First-principles data

Sn₃Se₂S₄ (P-1), two-dimensional crystal, 1-layer slab by r2SCAN+D3(BJ) -> mean distance to the closest neighbouring atom 2.595 Å, vertical distance between the top and bottom atoms 3.220 Å, unit-cell parameter a 6.425 Å, length of lattice vector b 11.13 Å
Sc₂Ge₂Te₅ (P-3m1), Te_Sc×, calculated in a cell of 36 atoms by rev-vdW-DF2 (remark: doubtful) -> total spin magnetic moment of the cell 0.336 μ_B, largest local magnetic moment (spin contribution) 0.078 μ_B
ordered Sn₀.₂₅Si₀.₇₅O₂ (Immm), Bi_Sn, 1 in every 4 substituted by MACE-MPA-0 (machine-learned potential) -> substitution energy 3.7 eV
Bi4Sb4Te11Se (Pm) by HSE06 (remark: doubtful: it includes the strain energy of another functional's geometry) -> formation energy referenced to the C2/m phases of BiSbTe₃ and BiSbSe₃ 7.798 meV atom⁻¹
ordered In₀.₄Ga₀.₂Al₀.₄As (R3m), (11-20) surface, 6.2 Å slab by PBEsol -> E_surf 0.7 J m-2
trirutile-type Li₂TiF₆, (001) surface, 4.5 Å slab by SevenNet-l3i5 (machine-learned potential) -> E_surf 0.3 J m-2
YSc₂AlN₄ (Pmmm) by PBE+D2 (remark: doubtful: the cell and its end members may not have kept one structure) -> formation energy referenced to the Pmmm phases of YSc₃N₄ and YAl₃N₄ 10.93 meV atom⁻¹
zinc blende CuCl (F-43m), (110) surface, 9.6 Å slab by PBE (remark: doubtful: the cells may differ in a second way, such as a distortion that only some of them made, so their differences needn't come from the stated change) -> computed lowest direct bandgap 1.122 eV [measured: bulk CuCl (F-43m): band gap 3.31 eV]
TaSiAs (P4/nmm), Nb_Ta, 1 in every 8 substituted by PET-OMat-S (machine-learned potential) -> substitution energy -0.3 eV
CrBr₃ (R-3), two-dimensional crystal, 1-layer slab by LDA -> EA 5.0 eV
MnS₂ (Pa-3) by SevenNet-l3i5 (machine-learned potential) -> cell volume per atom 14 A^3/atom
Zr₂CN (R-3m) by PBEsol -> formation energy per atom -1.5 eV per atom
Nb2O5 (Pbam), N substituting for O (site 3 of 3), 1 in 20 by PBE (remark: doubtful: it includes the strain energy of another functional's geometry) -> substitution energy 4.6 eV
HgZnSSe (P3m1), neutral S interstitial, 36-atom cell by PBEsol -> maximum atomic displacement in the host lattice 1.106 Å
B11 TiCu, (100) surface, 6.2 Å slab by PW91 -> DOS near EF (about ±0.2 eV) 1.068 states/eV per atom
InTe (P-6m2), two-dimensional crystal, 1-layer slab by PBE+D3(BJ) -> EA 3.8 eV